First-principles data

Crystal & Space group & System & Functional & Remark & Result \\
\hline
SrCuNiP2 & I-4m2 & (100) slab, 6.0 Å thick layer & r²SCAN & doubtful & DOS near EF (about ±0.2 eV) 0.488 states/eV per atom \\
Nb2Cu & - & (001) film, about 9 Å thick, with Zr for the outermost Nb & LDA & - & DOS near EF (about ±0.2 eV) 1.076 states/eV per atom \\
SrAgCu & - & slab model of the (11-20) surface, approximately 11 Å thick, with Au on the outermost Ag sites & GGA-PBEsol & doubtful & DOS near EF (about ±0.2 eV) 0.411 states/eV per atom \\
Zr4VN4 & I4/m & (101) surface, 7.6 Å film & r²SCAN & - & DOS near EF (about ±0.2 eV) 0.706 states/eV per atom \\
Ti3IrRh2 & P4/mmm & (101) surface, 8.4 Å film & HISS & - & DOS near EF (about ±0.2 eV) 0.328 states/eV per atom \\
AuBi2Sb & R-3m & - & EV93 & - & DOS near EF (about ±0.2 eV) 0.472 states/eV per atom; mean magnitude of the group velocity on the Fermi surface 11.74 10⁵ m/s \\
SrCuBi & P-6m2 & (11-20) surface, 18.2 Å film & TM & - & DOS near EF (about ±0.2 eV) 0.251 states/eV per atom \\
Zr3IrGa5 & P-62m & (10-10) slab, 23.0 Å thick layer & HSE & - & DOS near EF (about ±0.2 eV) 0.272 states/eV per atom \\